gaseous ZnCpEt⁺, doublet, rearranged, cation of: (cyclopentadienyl)(ethyl)zinc by ωB97X-D3(BJ) -> shortest Zn-C distance 1.937 Å